Computed values

BaP$_2$Pd$_2$ (I4/mmm, no. 139), started as I4/mmm by r2SCAN meta-GGA -> density of states within about 0.2 eV of the Fermi level 0.386 states/eV per atom, energy relative to the P4/mmm structure 82.68 meV/atom
As$_2$BIn (P3m1, no. 156) by MS2 (remark: doubtful: it includes the strain energy of another functional's geometry) -> formation energy 0.25 eV/atom